Calculated properties

Calculations on the (11-20) surface of RuCo2Ag (space group P3m1) (3.9 Å film) with hybrid DFT (HSE06) (remark: doubtful) yield a work function of 4.1 eV.